Computed values

compound; case; functional; remark; result
amorphous Ga-Zn mixed oxide with a molar Ga-to-Zn ratio of 1:1; "O atom (bonded to 2 Ga and 1 Zn; 3.31 Å from the defect) at interstitial H (charge -1; as a hydroxyl; nearest metals Zn at 2.4 Å, Zn at 2.5 Å, Ga at 2.6 Å, Ga at 2.8 Å and Zn at 3.0 Å)"; HSE06 on r2SCAN geometries; "such values missed their lab check; a learned potential made the glass; metals trap two of the electrons; includes a lasting rearrangement of the glass"; ¹⁷O QCC (C_Q) 4.91 MHz
amorphous In-Ga-Zn oxide (In:Ga:Zn = 3:1:2); "O atom (bonded to 1 In and 2 Zn; 2.71 Å from the defect) at an O vacancy holding one H (charge -1; as H on metal; the missing O was bonded to 3 In and 1 Ga; nearest metals In at 2.0 Å, Ga at 2.1 Å, In at 2.2 Å, In at 2.2 Å and Zn at 3.3 Å)"; HSE06 on r2SCAN geometries; "such values missed their lab check; a learned potential made the glass; it may ionize in a larger cell; metals trap two of the electrons, and in HSE06 such forms are almost never as stable as charge +1"; ¹⁷O QCC (C_Q) 4.28 MHz
amorphous In-Ga-Zn oxide (In:Ga:Zn = 3:1:1); "O atom (bonded to 1 In and 3 Zn; 3.20 Å from the defect) at an O vacancy (charge 0; the missing O was bonded to 2 In and 2 Zn; nearest metals Zn at 1.6 Å, Zn at 1.8 Å, In at 1.8 Å, In at 2.5 Å and Zn at 3.7 Å)"; r2SCAN; "such values missed their lab check; a learned potential made the glass"; "¹⁷O QCC (C_Q) -1.33 MHz; electric field gradient asymmetry parameter 0.51"
amorphous oxide with a metal composition of In:Ga:Zn = 3:2:1; "O atom (bonded to 1 In, 1 Ga and 1 Zn; 3.24 Å from the defect) at an O vacancy holding one H (charge +1; as H on metal; the missing O was bonded to 1 In, 2 Ga and 1 Zn; nearest metals Ga at 1.8 Å, In at 2.0 Å, Ga at 2.6 Å, Zn at 3.1 Å and Ga at 3.2 Å)"; r2SCAN; "such values missed their lab check; a learned potential made the glass; the sign means little, as η is near 1"; "¹⁷O QCC (C_Q) 4.50 MHz; electric field gradient asymmetry parameter 0.94"
amorphous In-Ga-Zn oxide (In:Ga:Zn = 10:1:1); "O atom (bonded to 4 In; 3.36 Å from the defect) at interstitial H (charge +1; as a hydroxyl; nearest metals In at 2.4 Å, In at 2.6 Å, In at 2.7 Å, In at 2.8 Å and In at 3.1 Å)"; r2SCAN; "such values missed their lab check; a learned potential made the glass; the sign means little, as η is near 1"; "¹⁷O QCC (C_Q) 2.86 MHz; electric field gradient asymmetry parameter 0.93"
amorphous Ga-Zn mixed oxide with a molar Ga-to-Zn ratio of 1:2; "O atom (bonded to 2 Ga and 2 Zn; 3.25 Å from the defect) at an O vacancy (charge +2; the missing O was bonded to 1 Ga and 3 Zn; nearest metals Ga at 1.8 Å, Zn at 2.2 Å, Zn at 2.3 Å, Zn at 2.3 Å and Zn at 3.1 Å)"; HSE06 on r2SCAN geometries; "such values missed their lab check; a learned potential made the glass"; ¹⁷O QCC (C_Q) -2.90 MHz
amorphous In-Ga mixed oxide with a molar In-to-Ga ratio of 2:1; "O atom (bonded to 3 In; 3.38 Å from the defect) at interstitial H (charge -1; as a hydroxyl; nearest metals Ga at 2.3 Å, In at 2.4 Å, In at 2.5 Å, In at 2.7 Å and In at 2.8 Å)"; HSE06 on r2SCAN geometries; "such values missed their lab check; a learned potential made the glass; it may ionize in a larger cell; metals trap two of the electrons, and in HSE06 such forms are almost never as stable as charge +1"; ¹⁷O QCC (C_Q) -3.92 MHz
amorphous oxide with a metal composition of In:Ga:Zn = 2:1:3; "O atom (bonded to 3 In and 1 Zn; 3.72 Å from the defect) at interstitial H (charge -1; as a hydroxyl; nearest metals Zn at 2.3 Å, Zn at 2.4 Å, Zn at 2.5 Å, Zn at 2.6 Å and In at 2.8 Å)"; HSE06 on r2SCAN geometries; "such values missed their lab check; a learned potential made the glass; metals trap two of the electrons, and in HSE06 such forms are almost never as stable as charge +1; includes a lasting rearrangement of the glass"; ¹⁷O QCC (C_Q) -2.86 MHz
amorphous In-Ga mixed oxide with a molar In-to-Ga ratio of 1:2; O atom (bonded to 1 In and 2 Ga at 1.86 to 2.26 Å), quenched, defect-free, sample ID 3; HSE06 on r2SCAN geometries; "such values missed their lab check; a learned potential made the glass"; ¹⁷O QCC (C_Q) 5.65 MHz
amorphous oxide with a metal composition of In:Ga:Zn = 2:1:2; "O atom (neighbours Ga at 1.86 Å (which has 5 O), Zn at 1.89 Å (5 O), Zn at 1.90 Å (4 O); 3.94 Å from the defect) at an O vacancy (charge +2; the missing O was bonded to 3 In and 1 Zn; nearest metals Zn at 2.0 Å, In at 2.2 Å, In at 2.6 Å, Zn at 2.8 Å and In at 3.2 Å)"; LAK on r2SCAN geometries; "such values missed their lab check; a learned potential made the glass"; "¹⁷O QCC (C_Q) 4.12 MHz; electric field gradient asymmetry parameter 0.37"
amorphous In-Ga-Zn oxide (In:Ga:Zn = 1:4:1); "O atom (bonded to 2 In and 1 Ga; 3.78 Å from the defect) at interstitial H (charge -1; as a hydroxyl; nearest metals Ga at 2.3 Å, Zn at 2.6 Å, Ga at 2.6 Å, In at 2.8 Å and Zn at 2.9 Å)"; r2SCAN; "such values missed their lab check; a learned potential made the glass; metals trap two of the electrons, and in HSE06 such forms are almost never as stable as charge +1; includes a lasting rearrangement of the glass"; "¹⁷O QCC (C_Q) 4.73 MHz; electric field gradient asymmetry parameter 0.57"
amorphous oxide with a metal composition of In:Ga:Zn = 1:2:1; "O atom (bonded to 2 In and 1 Ga; 3.80 Å from the defect) at an O vacancy with one H 3.9 Å away (charge -1; as H on metal; the missing O was bonded to 1 In, 2 Ga and 1 Zn; the metals nearest to the vacant site are Ga at 1.8 Å, In at 2.0 Å, In at 2.2 Å, Zn at 2.5 Å and In at 3.2 Å)"; LAK on r2SCAN geometries; "such values missed their lab check; a learned potential made the glass; the structure isn't a minimum in HSE06; metals trap two of the electrons, and in HSE06 such forms are almost never as stable as charge +1"; ¹⁷O QCC (C_Q) 3.92 MHz
amorphous Ga2O3; "O atom (bonded to 4 Ga; to 3 Ga without the defect; 1.74 Å from the defect) at an O vacancy (charge +2; the missing O was bonded to 3 Ga; nearest metals Ga at 1.8 Å, Ga at 2.1 Å, Ga at 2.4 Å, Ga at 2.8 Å and Ga at 3.3 Å)"; HSE06 on r2SCAN geometries; "such values missed their lab check; a learned potential made the glass; the structure isn't a minimum in HSE06; includes a lasting rearrangement of the glass"; ¹⁷O QCC (C_Q) 3.32 MHz
amorphous Ga-Zn mixed oxide with a molar Ga-to-Zn ratio of 5:1; "O atom (neighbours Ga at 1.94 Å (which has 4 O), Ga at 1.97 Å (5 O), Ga at 2.07 Å (5 O); 2.23 Å from the defect) at an O vacancy holding one H (charge +1; as H on metal; the missing O was bonded to 3 Ga; nearest metals Ga at 1.8 Å, Ga at 1.8 Å, Ga at 2.0 Å, Zn at 2.9 Å and Ga at 3.0 Å)"; LAK on r2SCAN geometries; "such values missed their lab check; a learned potential made the glass"; "¹⁷O QCC (C_Q) 6.49 MHz; electric field gradient asymmetry parameter 0.19"
amorphous In-Zn oxide (In:Zn = 5:1); O atom (bonded to 4 In at 2.13 to 2.23 Å) (the higher in coupling of 2 such), defect-free, quenched sample 3; r2SCAN; "such values missed their lab check; a learned potential made the glass"; "¹⁷O QCC (C_Q) 2.23 MHz; electric field gradient asymmetry parameter 0.65"
amorphous oxide with a metal composition of In:Ga:Zn = 1:3:2; O atom (bonded to 1 In and 2 Ga at 1.86 to 2.24 Å), quenched, defect-free, sample ID 8; r2SCAN; "such values missed their lab check; a learned potential made the glass"; "¹⁷O QCC (C_Q) 3.68 MHz; electric field gradient asymmetry parameter 0.67"
amorphous In-Zn mixed oxide with a molar In-to-Zn ratio of 2:1; "O atom (bonded to 3 In and 1 Zn; 3.99 Å from the defect) at interstitial H (charge +1; as a hydroxyl; nearest metals Zn at 2.4 Å, In at 2.6 Å, In at 2.7 Å, In at 2.7 Å and Zn at 3.0 Å)"; HSE06 on r2SCAN geometries; "such values missed their lab check; a learned potential made the glass; includes a lasting rearrangement of the glass"; ¹⁷O QCC (C_Q) -3.42 MHz
amorphous oxide with a metal composition of In:Ga:Zn = 2:3:1; O atom (bonded to 1 In, 1 Ga and 2 Zn at 1.91 to 2.19 Å), quenched, defect-free, sample ID 6; HSE06 on r2SCAN geometries; "such values missed their lab check; a learned potential made the glass"; ¹⁷O QCC (C_Q) 2.40 MHz
amorphous oxide with a metal composition of In:Ga:Zn = 1:3:6; O atom (bonded to 4 Zn at 1.93 to 2.00 Å), quenched, defect-free, sample ID 6; HSE06 on r2SCAN geometries; "such values missed their lab check; a learned potential made the glass"; ¹⁷O QCC (C_Q) -2.74 MHz
amorphous In-Ga mixed oxide with a molar In-to-Ga ratio of 1:5; "O atom (bonded to 3 Ga; 2.58 Å from the defect) at an O vacancy holding two H (charge 0; as two H on metals; the missing O was bonded to 3 Ga; nearest metals Ga at 1.9 Å, Ga at 2.0 Å, Ga at 2.1 Å, Ga at 3.7 Å and Ga at 3.9 Å)"; HSE06 on r2SCAN geometries; "such values missed their lab check; a learned potential made the glass; the sign means little, as η is near 1"; ¹⁷O QCC (C_Q) 4.13 MHz
amorphous In-Zn mixed oxide with a molar In-to-Zn ratio of 1:2; O atom (bonded to 2 In and 2 Zn at 1.95 to 2.19 Å), quenched, defect-free, sample ID 4; HSE06 on r2SCAN geometries; "such values missed their lab check; a learned potential made the glass"; ¹⁷O QCC (C_Q) 5.18 MHz
amorphous oxide with a metal composition of In:Ga:Zn = 5:1:6; "O atom (bonded to 4 Zn; 2.79 Å from the defect) at an O vacancy holding one H (charge +1; as H on metal; the missing O was bonded to 2 In and 2 Zn; nearest metals In at 1.8 Å, In at 2.1 Å, Zn at 2.4 Å, Zn at 2.7 Å and Zn at 2.9 Å)"; HSE06 on r2SCAN geometries; "such values missed their lab check; a learned potential made the glass; includes a lasting rearrangement of the glass"; ¹⁷O QCC (C_Q) 1.85 MHz
a-InGaZnO4 model prepared by cooling at 3 K/ps; "O atom (bonded to 4 In; 3.57 Å from the defect) at an O vacancy holding two H (charge 0; as two H on metals; the missing O was bonded to 2 In and 2 Zn; nearest metals In at 2.0 Å, Zn at 2.0 Å, Zn at 2.2 Å, In at 2.7 Å and Ga at 3.3 Å)"; LAK on r2SCAN geometries; "such values missed their lab check; a learned potential made the glass"; ¹⁷O QCC (C_Q) 1.09 MHz
In2O3 in the amorphous phase; O atom (bonded to 4 In at 2.13 to 2.37 Å), quenched, defect-free, sample ID 6; r2SCAN; "such values missed their lab check; a learned potential made the glass"; "¹⁷O QCC (C_Q) -2.32 MHz; electric field gradient asymmetry parameter 0.76"
amorphous In-Ga-Zn oxide (In:Ga:Zn = 1:1:2); "O atom (bonded to 1 In, 1 Ga and 2 Zn; 3.26 Å from the defect) at interstitial H (charge +1; as a hydroxyl; nearest metals Zn at 2.4 Å, Zn at 2.6 Å, Zn at 2.8 Å, Ga at 2.9 Å and In at 3.0 Å)"; LAK on r2SCAN geometries; "such values missed their lab check; a learned potential made the glass; includes a lasting rearrangement of the glass"; ¹⁷O QCC (C_Q) 2.94 MHz
amorphous In-Ga-Zn oxide (In:Ga:Zn = 4:1:1); "O atom (bonded to 3 In and 1 Zn; 3.07 Å from the defect) at an O vacancy with one H 4.1 Å away (charge -1; as H on metal; the missing O was bonded to 3 In and 1 Ga; the metals nearest to the vacant site are In at 1.6 Å, In at 1.7 Å, In at 2.5 Å, In at 3.3 Å and In at 3.4 Å)"; LAK on r2SCAN geometries; "such values missed their lab check; a learned potential made the glass; it may ionize in a larger cell; metals trap two of the electrons, and in HSE06 such forms are almost never as stable as charge +1"; ¹⁷O QCC (C_Q) 3.29 MHz
amorphous In-Ga mixed oxide with a molar In-to-Ga ratio of 1:1; O atom (bonded to 2 In and 2 Ga at 1.89 to 2.27 Å), quenched, defect-free, sample ID 5; HSE06 on r2SCAN geometries; "such values missed their lab check; a learned potential made the glass"; ¹⁷O QCC (C_Q) -3.21 MHz
amorphous Ga-Zn mixed oxide with a molar Ga-to-Zn ratio of 2:1; "O atom (bonded to 2 Ga and 1 Zn; 3.19 Å from the defect) at interstitial H (charge -1; as H on metal; nearest metals Zn at 1.7 Å, Ga at 1.7 Å, Ga at 3.2 Å, Ga at 3.3 Å and Ga at 3.4 Å)"; HSE06 on r2SCAN geometries; "such values missed their lab check; a learned potential made the glass; usually not the lowest form at this charge; includes a lasting rearrangement of the glass"; ¹⁷O QCC (C_Q) -4.39 MHz
amorphous Ga-Zn mixed oxide with a molar Ga-to-Zn ratio of 1:5; O atom (bonded to 4 Zn at 1.93 to 2.10 Å), quenched, defect-free, sample ID 3; HSE06 on r2SCAN geometries; "such values missed their lab check; a learned potential made the glass"; ¹⁷O QCC (C_Q) -2.33 MHz
amorphous In-Zn mixed oxide with a molar In-to-Zn ratio of 1:3; "O atom (bonded to 4 Zn; 3.26 Å from the defect) at an O vacancy with one H 3.0 Å away (charge -1; as H on metal; the missing O was bonded to 1 In and 3 Zn; the metals nearest to the vacant site are Zn at 1.4 Å, Zn at 1.5 Å, In at 2.1 Å, Zn at 2.5 Å and Zn at 3.2 Å)"; r2SCAN; "such values missed their lab check; a learned potential made the glass; it may ionize in a larger cell; metals trap two of the electrons, and in HSE06 such forms are almost never as stable as charge +1"; "¹⁷O QCC (C_Q) -1.94 MHz; electric field gradient asymmetry parameter 0.36"